amorphous InGaZnO4 (cooled at 270 K/ps), O atom (bonded to 1 In, 1 Ga and 2 Zn; 3.09 Å from the defect) at an O vacancy (charge +2; the missing O was bonded to 3 In; nearest metals In at 2.3 Å, In at 2.5 Å, In at 2.7 Å, In at 3.2 Å and Ga at 3.5 Å); r²SCAN (remark: such values missed their lab check; a learned potential made the glass); NQCC C_Q for ¹⁷O: -3.25 MHz; asymmetry ηQ of the quadrupole coupling tensor: 0.40
amorphous Ga2O3 (a-Ga2O3), O atom (bonded to 4 Ga at 1.90 to 2.30 Å), defect-free quenched configuration #3; r2SCAN with semicore states (remark: such values missed their lab check; a learned potential made the glass); NQCC C_Q for ¹⁷O: 3.88 MHz
amorphous In-Ga-Zn oxide (In:Ga:Zn = 1:4:1), O atom (of a hydroxyl; neighbours Ga at 1.96 Å (which has 5 O), In at 2.26 Å (6 O); H at 0.993 Å; 0.99 Å from the defect) at interstitial H (charge -1; as a hydroxyl; nearest metals Ga at 2.6 Å, In at 2.7 Å, In at 2.8 Å, In at 2.9 Å and Zn at 2.9 Å); LAK on r2SCAN geometries (remark: such values missed their lab check; a learned potential made the glass; metals trap two of the electrons, and in HSE06 such forms are almost never as stable as charge +1; includes a lasting rearrangement of the glass); NQCC C_Q for ¹⁷O: -4.74 MHz; asymmetry ηQ of the quadrupole coupling tensor: 0.25
a-InGaZnO (In:Ga:Zn = 3:1:1), O atom (bonded to 3 In and 1 Ga at 1.87 to 2.35 Å), defect-free quenched configuration #4; HSE06 on r2SCAN geometries (remark: such values missed their lab check; a learned potential made the glass); NQCC C_Q for ¹⁷O: -3.10 MHz
amorphous In-Ga-Zn oxide (In:Ga:Zn = 1:3:6), O atom (bonded to 2 Ga and 1 Zn; 2.90 Å from the defect) at an O vacancy holding one H (charge -1; as H on metal; the missing O was bonded to 1 In, 1 Ga and 1 Zn; nearest metals Ga at 2.1 Å, Zn at 2.3 Å, Zn at 3.1 Å, In at 3.4 Å and Zn at 3.5 Å); r²SCAN (remark: such values missed their lab check; a learned potential made the glass; it may ionize in a larger cell; metals trap two of the electrons, and in HSE06 such forms are almost never as stable as charge +1); NQCC C_Q for ¹⁷O: 4.46 MHz; asymmetry ηQ of the quadrupole coupling tensor: 0.58
amorphous In-Ga oxide (In:Ga = 2:1), O atom (bonded to 2 In and 2 Ga; 3.67 Å from the defect) at an O vacancy holding two H (charge +2; as one H on metal and a hydroxyl; the missing O was bonded to 3 In and 1 Ga; nearest metals In at 2.1 Å, Ga at 2.1 Å, In at 2.4 Å, In at 2.6 Å and In at 3.3 Å); HSE06 on r2SCAN geometries (remark: such values missed their lab check; a learned potential made the glass); NQCC C_Q for ¹⁷O: -1.80 MHz
a-InGaZnO (In:Ga:Zn = 1:1:2), O atom (bonded to 2 In, 1 Ga and 1 Zn; 3.09 Å from the defect) at an O vacancy holding two H (charge 0; as two H on metals; the missing O was bonded to 2 In and 2 Zn; nearest metals Zn at 2.1 Å, Zn at 2.2 Å, In at 2.2 Å, In at 2.5 Å and Zn at 3.5 Å); LAK on r2SCAN geometries (remark: such values missed their lab check; a learned potential made the glass); NQCC C_Q for ¹⁷O: 3.36 MHz
a-InGaZnO (In:Ga:Zn = 4:2:3), O atom (bonded to 2 In, 1 Ga and 1 Zn at 1.89 to 2.26 Å), defect-free quenched configuration #4; r²SCAN (remark: such values missed their lab check; a learned potential made the glass); NQCC C_Q for ¹⁷O: 2.67 MHz; asymmetry ηQ of the quadrupole coupling tensor: 0.86
amorphous In2O3, O atom (bonded to 4 In; 3.93 Å from the defect) at interstitial H (charge -1; as H on metal; nearest metals In at 1.8 Å, In at 1.9 Å, In at 3.2 Å, In at 3.3 Å and In at 3.4 Å); r²SCAN (remark: such values missed their lab check; a learned potential made the glass; usually not the lowest form at this charge; includes a lasting rearrangement of the glass); NQCC C_Q for ¹⁷O: 2.71 MHz; asymmetry ηQ of the quadrupole coupling tensor: 0.73
amorphous In-Ga-Zn oxide (In:Ga:Zn = 3:2:1), O atom (bonded to 1 In, 2 Ga and 1 Zn at 1.99 to 2.19 Å), defect-free, quenched sample 2; LAK on r2SCAN geometries (remark: such values missed their lab check; a learned potential made the glass); NQCC C_Q for ¹⁷O: 3.25 MHz
amorphous In-Zn oxide (In:Zn = 5:1), O atom (bonded to 4 In; to 5 In without the defect; 3.59 Å from the defect) at an O vacancy (charge +2; the missing O was bonded to 3 In and 1 Zn; nearest metals Zn at 2.5 Å, In at 2.6 Å, In at 2.7 Å, In at 2.7 Å and In at 3.0 Å); HSE06 on r2SCAN geometries (remark: such values missed their lab check; a learned potential made the glass); NQCC C_Q for ¹⁷O: -1.93 MHz
amorphous indium gallium oxide with an atomic In:Ga ratio of 1:5, O atom (bonded to 3 In and 1 Ga; 3.97 Å from the defect) at an O vacancy holding one H (charge -1; as H on metal; the missing O was bonded to 1 In and 2 Ga; nearest metals Ga at 1.9 Å, In at 2.0 Å, Ga at 2.4 Å, Ga at 3.4 Å and Ga at 3.6 Å); LAK on r2SCAN geometries (remark: such values missed their lab check; a learned potential made the glass; metals trap two of the electrons, and in HSE06 such forms are almost never as stable as charge +1); NQCC C_Q for ¹⁷O: 2.10 MHz
amorphous In-Ga-Zn oxide (In:Ga:Zn = 1:3:2), O atom (bonded to 2 Ga and 1 Zn; 3.84 Å from the defect) at interstitial H (charge -1; as H on metal; nearest metals In at 1.8 Å, Zn at 2.0 Å, In at 2.8 Å, Ga at 2.9 Å and Zn at 3.2 Å); LAK on r2SCAN geometries (remark: such values missed their lab check; a learned potential made the glass; usually not the lowest form at this charge); NQCC C_Q for ¹⁷O: -2.59 MHz
a-InGaZnO (In:Ga:Zn = 1:2:1), O atom (bonded to 2 In and 2 Ga; 3.96 Å from the defect) at interstitial H (charge -1; as a hydroxyl; nearest metals Ga at 2.4 Å, In at 2.5 Å, Ga at 2.8 Å, Ga at 2.9 Å and In at 3.0 Å); HSE06 on r2SCAN geometries (remark: such values missed their lab check; a learned potential made the glass; it may ionize in a larger cell; metals trap two of the electrons, and in HSE06 such forms are almost never as stable as charge +1; includes a lasting rearrangement of the glass); NQCC C_Q for ¹⁷O: 3.33 MHz
amorphous In-Ga-Zn oxide (In:Ga:Zn = 4:1:1), O atom (bonded to 2 In, 1 Ga and 1 Zn; 2.87 Å from the defect) at an O vacancy (charge 0; the missing O was bonded to 1 In and 2 Ga; nearest metals Ga at 1.4 Å, In at 1.9 Å, Ga at 2.0 Å, In at 3.5 Å and In at 3.6 Å); HSE06 on r2SCAN geometries (remark: such values missed their lab check; a learned potential made the glass; the sign means little, as η is near 1); NQCC C_Q for ¹⁷O: 3.16 MHz
amorphous indium gallium oxide with an atomic In:Ga ratio of 3:1, O atom (bonded to 2 In and 2 Ga; 2.67 Å from the defect) at interstitial H (charge -1; as H on metal; nearest metals In at 1.7 Å, Ga at 2.3 Å, In at 3.0 Å, Ga at 3.2 Å and Ga at 3.2 Å); LAK on r2SCAN geometries (remark: such values missed their lab check; a learned potential made the glass; the structure isn't a minimum in HSE06; usually not the lowest form at this charge; includes a lasting rearrangement of the glass); NQCC C_Q for ¹⁷O: -2.65 MHz
amorphous indium zinc oxide with an atomic In:Zn ratio of 1:1, O atom (bonded to 3 In and 1 Zn; 2.59 Å from the defect) at an O vacancy holding two H (charge 0; as two H on metals; the missing O was bonded to 4 In; nearest metals In at 2.1 Å, In at 2.2 Å, In at 2.2 Å, In at 2.3 Å and Zn at 3.5 Å); LAK on r2SCAN geometries (remark: such values missed their lab check; a learned potential made the glass; the sign means little, as η is near 1); NQCC C_Q for ¹⁷O: -2.82 MHz
amorphous In-Ga-Zn oxide (In:Ga:Zn = 5:1:3), O atom (bonded to 2 In and 1 Ga; 3.84 Å from the defect) at interstitial H (charge -1; as a hydroxyl; nearest metals Ga at 2.4 Å, Ga at 2.5 Å, In at 2.6 Å, Zn at 3.0 Å and In at 3.1 Å); LAK on r2SCAN geometries (remark: such values missed their lab check; a learned potential made the glass; it may ionize in a larger cell; metals trap two of the electrons, and in HSE06 such forms are almost never as stable as charge +1; includes a lasting rearrangement of the glass); NQCC C_Q for ¹⁷O: 5.01 MHz
amorphous gallium zinc oxide with an atomic Ga:Zn ratio of 1:5, O atom (bonded to 1 Ga and 3 Zn at 1.85 to 2.12 Å), defect-free quenched configuration #2; r²SCAN (remark: such values missed their lab check; a learned potential made the glass); NQCC C_Q for ¹⁷O: -3.87 MHz; asymmetry ηQ of the quadrupole coupling tensor: 0.30
a-InGaZnO (In:Ga:Zn = 2:1:2), O atom (bonded to 1 In, 1 Ga and 1 Zn; 3.21 Å from the defect) at an O vacancy holding one H (charge -1; as H on metal; the missing O was bonded to 1 In, 1 Ga and 1 Zn; nearest metals Ga at 1.9 Å, Zn at 1.9 Å, In at 2.2 Å, In at 3.5 Å and Ga at 3.5 Å); LAK on r2SCAN geometries (remark: such values missed their lab check; a learned potential made the glass; it may ionize in a larger cell; metals trap two of the electrons, and in HSE06 such forms are almost never as stable as charge +1); NQCC C_Q for ¹⁷O: 3.86 MHz
a-InGaZnO (In:Ga:Zn = 10:1:1), O atom (bonded to 2 In and 1 Ga; 1.96 Å from the defect) at interstitial H (charge -1; as a hydroxyl; nearest metals In at 2.6 Å, Ga at 2.7 Å, In at 2.7 Å, In at 3.1 Å and Zn at 3.2 Å); LAK on r2SCAN geometries (remark: such values missed their lab check; a learned potential made the glass; metals trap two of the electrons, and in HSE06 such forms are almost never as stable as charge +1; includes a lasting rearrangement of the glass); NQCC C_Q for ¹⁷O: 3.16 MHz
amorphous In-Ga-Zn oxide (In:Ga:Zn = 3:1:2), O atom (bonded to 1 In, 1 Ga and 1 Zn; 2.77 Å from the defect) at interstitial H (charge +1; as a hydroxyl; nearest metals In at 2.5 Å, Zn at 2.5 Å, Zn at 2.5 Å, Ga at 2.7 Å and Ga at 3.0 Å); r²SCAN (remark: such values missed their lab check; a learned potential made the glass); NQCC C_Q for ¹⁷O: 6.43 MHz; asymmetry ηQ of the quadrupole coupling tensor: 0.38
a-InGaZnO (In:Ga:Zn = 2:3:1), O atom (bonded to 3 In at 2.09 to 2.16 Å), defect-free quenched configuration #1; r²SCAN (remark: such values missed their lab check; a learned potential made the glass); NQCC C_Q for ¹⁷O: 3.75 MHz; asymmetry ηQ of the quadrupole coupling tensor: 0.38
amorphous indium zinc oxide with an atomic In:Zn ratio of 1:5, O atom (bonded to 3 In and 1 Zn; 3.94 Å from the defect) at interstitial H (charge +1; as a hydroxyl; nearest metals Zn at 2.4 Å, Zn at 2.4 Å, Zn at 2.6 Å, Zn at 2.7 Å and Zn at 2.7 Å); HSE06 on r2SCAN geometries (remark: such values missed their lab check; a learned potential made the glass); NQCC C_Q for ¹⁷O: 3.44 MHz
amorphous indium gallium oxide with an atomic In:Ga ratio of 1:1, O atom (bonded to 3 In and 1 Ga; 3.44 Å from the defect) at interstitial H (charge -1; as a hydroxyl; nearest metals In at 2.4 Å, In at 2.5 Å, Ga at 2.8 Å, In at 2.9 Å and In at 3.0 Å); r²SCAN (remark: such values missed their lab check; a learned potential made the glass; it may ionize in a larger cell; metals trap two of the electrons, and in HSE06 such forms are almost never as stable as charge +1; includes a lasting rearrangement of the glass); NQCC C_Q for ¹⁷O: 2.21 MHz; asymmetry ηQ of the quadrupole coupling tensor: 0.46
a-InGaZnO (In:Ga:Zn = 2:1:1), O atom (bonded to 1 In, 1 Ga and 1 Zn; 1.60 Å from the defect) at interstitial H (charge +1; as a hydroxyl; nearest metals Zn at 2.2 Å, Ga at 2.4 Å, Zn at 2.4 Å, In at 2.6 Å and In at 2.8 Å); HSE06 on r2SCAN geometries (remark: such values missed their lab check; a learned potential made the glass); NQCC C_Q for ¹⁷O: 3.54 MHz
amorphous indium gallium oxide with an atomic In:Ga ratio of 1:2, O atom (neighbours Ga at 1.82 Å (which has 4 O), In at 2.11 Å (6 O), In at 2.14 Å (6 O); 3.88 Å from the defect) at an O vacancy (charge 0; the missing O was bonded to 1 In and 2 Ga; nearest metals Ga at 1.6 Å, Ga at 1.8 Å, In at 2.2 Å, Ga at 3.2 Å and Ga at 3.5 Å); r²SCAN (remark: such values missed their lab check; a learned potential made the glass); NQCC C_Q for ¹⁷O: 5.05 MHz; asymmetry ηQ of the quadrupole coupling tensor: 0.76
amorphous Ga-Zn oxide (Ga:Zn = 1:1), O atom (bonded to 2 Ga and 1 Zn; 3.45 Å from the defect) at an O vacancy (charge 0; the missing O was bonded to 1 Ga and 2 Zn; nearest metals Ga at 1.4 Å, Zn at 1.6 Å, Zn at 2.2 Å, Ga at 3.1 Å and Ga at 3.5 Å); HSE06 on r2SCAN geometries (remark: such values missed their lab check; a learned potential made the glass; the sign means little, as η is near 1); NQCC C_Q for ¹⁷O: 5.13 MHz
amorphous indium zinc oxide with an atomic In:Zn ratio of 2:1, O atom (bonded to 3 In and 1 Zn; 2.99 Å from the defect) at an O vacancy holding one H (charge -1; as H on metal; the missing O was bonded to 3 In; nearest metals In at 1.5 Å, In at 2.1 Å, In at 2.4 Å, Zn at 2.4 Å and In at 3.6 Å); HSE06 on r2SCAN geometries (remark: such values missed their lab check; a learned potential made the glass; it may ionize in a larger cell; metals trap two of the electrons, and in HSE06 such forms are almost never as stable as charge +1; includes a lasting rearrangement of the glass); NQCC C_Q for ¹⁷O: 2.34 MHz
amorphous indium zinc oxide with an atomic In:Zn ratio of 1:3, O atom (bonded to 2 In and 2 Zn; 3.63 Å from the defect) at an O vacancy holding two H (charge 0; as two H on metals; the missing O was bonded to 2 In and 2 Zn; nearest metals Zn at 1.9 Å, Zn at 2.3 Å, In at 2.4 Å, In at 2.6 Å and Zn at 2.7 Å); r²SCAN (remark: such values missed their lab check; a learned potential made the glass; includes a lasting rearrangement of the glass); NQCC C_Q for ¹⁷O: -1.35 MHz; asymmetry ηQ of the quadrupole coupling tensor: 0.66
a-InGaZnO (In:Ga:Zn = 5:1:6), O atom (bonded to 4 In; 2.74 Å from the defect) at interstitial H (charge -1; as H on metal; nearest metals Zn at 1.7 Å, In at 2.0 Å, In at 2.8 Å, In at 3.0 Å and Zn at 3.1 Å); LAK on r2SCAN geometries (remark: such values missed their lab check; a learned potential made the glass; usually not the lowest form at this charge); NQCC C_Q for ¹⁷O: 1.67 MHz
amorphous gallium zinc oxide with an atomic Ga:Zn ratio of 5:1, O atom (bonded to 2 Ga and 1 Zn at 1.84 to 2.11 Å), defect-free quenched configuration #2; r²SCAN (remark: such values missed their lab check; a learned potential made the glass); NQCC C_Q for ¹⁷O: 5.04 MHz; asymmetry ηQ of the quadrupole coupling tensor: 0.48